Calculated properties

1. HfZr3S2Se4Te2, sheet: r²SCAN ionisation energy 5.36 eV
2. Pt2AgZn (Pmmm), neutral Zn vacancy, under +1% of biaxial strain in the (100) plane ({100} on the underlying tetragonal axes), 32-atom cell, from the pure elements: r²SCAN (remark: doubtful: it includes the strain energy of another functional's geometry) formation energy 2.40 eV